Compound  Space group  Method  Bulk elastic modulus [GPa]
Cu2FeSnTe4  I-42m  DFT (r2SCAN)  51
GaIn₂As₃  I-4m2  r2SCAN+rVV10  64
MgCu₂SiTe₃S  Cm  DFT (r2SCAN)  58
VHfSi  P4/nmm  DFT (r2SCAN)  172
CuGePS  R3m  r2SCAN+rVV10  90
Zn₄Ni₁₅Sb  P4/mmm  DFT (r2SCAN)  192
Co4ZnGa11  P2/m  DFT (r2SCAN)  114
GaCs₆Sb₃  P2₁/m  DFT (r2SCAN)  13
ScYSiO₅  C2/c  DFT (r2SCAN)  124
NbScO₄  C2/m  DFT (r2SCAN)  166
WTi₂  P-3m1  DFT (r2SCAN)  165
Al₃Fe  P4₂/mnm  DFT (r2SCAN)  121